Mg4BeSe5 in I-4 was studied in MACE-MPA-0 (machine-learned potential), where its stiffness matrix element C44 equals 29.99 GPa, its Poisson's ratio (Voigt–Reuss–Hill average) equals 0.311, its speed of sound (longitudinal, polycrystalline) equals 4.984 km s⁻¹, its isotropic aggregate V_S equals 2.609 km s⁻¹ and its elastic-constant Debye temperature T_D equals 297.3 K.

Within PBEsol, Hg2Cd2MgSe5 in R3m is found to have a stiffness matrix element C44 of 12.70 GPa, a Poisson's ratio (Voigt–Reuss–Hill average) of 0.368, a speed of sound (longitudinal, polycrystalline) of 3.362 km s⁻¹, an isotropic aggregate V_S of 1.536 km s⁻¹ and an elastic-constant Debye temperature T_D of 169.7 K.

PbCdBa in P63/mmc was studied in PET-OMAD-S (machine-learned potential) (remark: doubtful: it relaxed to a cell whose proportions differ from the given one's by over 8%), where its stiffness matrix element C44 equals 20.82 GPa, its Poisson's ratio (Voigt–Reuss–Hill average) equals 0.228, its speed of sound (longitudinal, polycrystalline) equals 2.542 km s⁻¹, its isotropic aggregate V_S equals 1.509 km s⁻¹ and its elastic-constant Debye temperature T_D equals 154.5 K.

Within PET-OMat-S+D3(BJ) (machine-learned potential), IrNaSe2 in R-3m is found to have a stiffness matrix element C44 of 30.16 GPa, a Poisson's ratio (Voigt–Reuss–Hill average) of 0.269, a speed of sound (longitudinal, polycrystalline) of 3.880 km s⁻¹, an isotropic aggregate V_S of 2.181 km s⁻¹ and an elastic-constant Debye temperature T_D of 266.7 K.

Within PET-MAD-S 1.6 (machine-learned potential), AgAu5Zn2 in I4/mmm is found to have a stiffness matrix element C44 of 30.38 GPa, a Poisson's ratio (Voigt–Reuss–Hill average) of 0.420, a speed of sound (longitudinal, polycrystalline) of 2.955 km s⁻¹, an isotropic aggregate V_S of 1.096 km s⁻¹ and an elastic-constant Debye temperature T_D of 144.8 K.

Within MACE-MPA-0 (machine-learned potential), Rb3AgBr2 in I4/mmm is found to have a stiffness matrix element C44 of 3.58 GPa, a Poisson's ratio (Voigt–Reuss–Hill average) of 0.282, a speed of sound (longitudinal, polycrystalline) of 2.255 km s⁻¹, an isotropic aggregate V_S of 1.242 km s⁻¹ and an elastic-constant Debye temperature T_D of 116.6 K.

Within PET-MAD-S 1.6 (machine-learned potential), CaCu2SiS4 in I-42m is found to have a stiffness matrix element C44 of 28.93 GPa, a Poisson's ratio (Voigt–Reuss–Hill average) of 0.365, a speed of sound (longitudinal, polycrystalline) of 5.010 km s⁻¹, an isotropic aggregate V_S of 2.307 km s⁻¹ and an elastic-constant Debye temperature T_D of 287.9 K.

Within PBEsol, Ni6TiHf in P-6m2 is found to have a stiffness matrix element C44 of 71.32 GPa, a Poisson's ratio (Voigt–Reuss–Hill average) of 0.309, a speed of sound (longitudinal, polycrystalline) of 5.711 km s⁻¹, an isotropic aggregate V_S of 3.002 km s⁻¹ and an elastic-constant Debye temperature T_D of 438.0 K.

Within PBEsol, Ag2Sr2PAs in P-6m2 is found to have a stiffness matrix element C44 of 32.43 GPa, a Poisson's ratio (Voigt–Reuss–Hill average) of 0.241, a speed of sound (longitudinal, polycrystalline) of 4.304 km s⁻¹, an isotropic aggregate V_S of 2.513 km s⁻¹ and an elastic-constant Debye temperature T_D of 290.5 K.

Within PBEsol, GaIn2PSb2 in P-4m2 is found to have a stiffness matrix element C44 of 33.60 GPa, a Poisson's ratio (Voigt–Reuss–Hill average) of 0.283, a Vickers hardness H_V from an empirical formula of 3.989 GPa, a speed of sound (longitudinal, polycrystalline) of 4.019 km s⁻¹, an isotropic aggregate V_S of 2.210 km s⁻¹ and an elastic-constant Debye temperature T_D of 237.7 K.

Within PET-OMat-S (machine-learned potential), Al2Ti6P in P-62m is found to have a stiffness matrix element C44 of 77.41 GPa, a Poisson's ratio (Voigt–Reuss–Hill average) of 0.290, a speed of sound (longitudinal, polycrystalline) of 6.869 km s⁻¹, an isotropic aggregate V_S of 3.732 km s⁻¹ and an elastic-constant Debye temperature T_D of 488.4 K.

Within PET-OMat-S (machine-learned potential), CuVSe2 in P63mc is found to have a stiffness matrix element C44 of 42.15 GPa, a Poisson's ratio (Voigt–Reuss–Hill average) of 0.307, a speed of sound (longitudinal, polycrystalline) of 4.943 km s⁻¹, an isotropic aggregate V_S of 2.610 km s⁻¹ and an elastic-constant Debye temperature T_D of 333.4 K.

Within PET-OMAD-S (machine-learned potential), Ga2Rh3Ca in P6/mmm is found to have a stiffness matrix element C44 of 75.22 GPa, a Poisson's ratio (Voigt–Reuss–Hill average) of 0.294, a speed of sound (longitudinal, polycrystalline) of 5.283 km s⁻¹, an isotropic aggregate V_S of 2.855 km s⁻¹ and an elastic-constant Debye temperature T_D of 370.7 K.

Within MACE-MPA-0+D3(BJ) (machine-learned potential), GaTlCu2Se4 in I-42m is found to have a stiffness matrix element C44 of 24.98 GPa, a Poisson's ratio (Voigt–Reuss–Hill average) of 0.362, a speed of sound (longitudinal, polycrystalline) of 3.612 km s⁻¹, an isotropic aggregate V_S of 1.680 km s⁻¹ and an elastic-constant Debye temperature T_D of 196.7 K.

AlCuNiIr in F-43m was studied in HISS, where its stiffness matrix element C44 equals 128.5 GPa and its Poisson's ratio (Voigt–Reuss–Hill average) equals 0.337.

Ru2Ni2GeSi in P4mm was studied in MACE-MPA-0 (machine-learned potential), where its stiffness matrix element C44 equals 75.00 GPa and its Poisson's ratio (Voigt–Reuss–Hill average) equals 0.380.

Within PET-MAD-S 1.6 (machine-learned potential), Ga4PBi3 in R3m is found to have a stiffness matrix element C44 of 26.73 GPa, a Poisson's ratio (Voigt–Reuss–Hill average) of 0.254, a speed of sound (longitudinal, polycrystalline) of 3.553 km s⁻¹, an isotropic aggregate V_S of 2.040 km s⁻¹ and an elastic-constant Debye temperature T_D of 219.5 K.

Sn2Cd2SSe3 in R3m was studied in MACE-MPA-0 (machine-learned potential), where its stiffness matrix element C44 equals 22.04 GPa, its Poisson's ratio (Voigt–Reuss–Hill average) equals 0.347, its speed of sound (longitudinal, polycrystalline) equals 3.554 km s⁻¹, its isotropic aggregate V_S equals 1.720 km s⁻¹ and its elastic-constant Debye temperature T_D equals 196.9 K.

Within Stillinger-Weber (force field), Hg8S6SeTe in R3m is found to have a stiffness matrix element C44 of 19.31 GPa, a Poisson's ratio (Voigt–Reuss–Hill average) of 0.349, a speed of sound (longitudinal, polycrystalline) of 3.377 km s⁻¹, an isotropic aggregate V_S of 1.626 km s⁻¹ and an elastic-constant Debye temperature T_D of 182.8 K.

Within EAM (force field), Ti2TaCu6 in P6/mmm is found to have a stiffness matrix element C44 of 28.05 GPa, a Poisson's ratio (Voigt–Reuss–Hill average) of 0.328, a speed of sound (longitudinal, polycrystalline) of 4.570 km s⁻¹, an isotropic aggregate V_S of 2.313 km s⁻¹ and an elastic-constant Debye temperature T_D of 321.1 K.

Within PBEsol, AgAuYCa in F-43m is found to have a stiffness matrix element C44 of 34.22 GPa, a direction-averaged Drude plasma frequency of 5.516 eV, a direction-averaged ρλ of 10.09 10⁻¹⁶ Ω m², a Poisson's ratio (Voigt–Reuss–Hill average) of 0.322, a speed of sound (longitudinal, polycrystalline) of 3.689 km s⁻¹ and an isotropic aggregate V_S of 1.892 km s⁻¹.

CaGeIn4O8 in R3m was studied in SevenNet-0 (machine-learned potential), where its stiffness matrix element C44 equals 19.56 GPa, its Poisson's ratio (Voigt–Reuss–Hill average) equals 0.370, its speed of sound (longitudinal, polycrystalline) equals 4.717 km s⁻¹, its isotropic aggregate V_S equals 2.143 km s⁻¹ and its elastic-constant Debye temperature T_D equals 294.6 K.

Within PET-MAD-S 1.6 (machine-learned potential), InPd7 in I4/mmm is found to have a stiffness matrix element C44 of 68.28 GPa, a Poisson's ratio (Voigt–Reuss–Hill average) of 0.375, a speed of sound (longitudinal, polycrystalline) of 4.306 km s⁻¹, an isotropic aggregate V_S of 1.926 km s⁻¹ and an elastic-constant Debye temperature T_D of 259.9 K.

Al3GaIn2N6 in P3m1 was studied in PET-OMat-S (machine-learned potential), where its stiffness matrix element C44 equals 74.16 GPa, its Poisson's ratio (Voigt–Reuss–Hill average) equals 0.269, its Vickers hardness H_V from an empirical formula equals 12.88 GPa, its speed of sound (longitudinal, polycrystalline) equals 7.262 km s⁻¹, its isotropic aggregate V_S equals 4.081 km s⁻¹ and its elastic-constant Debye temperature T_D equals 581.8 K.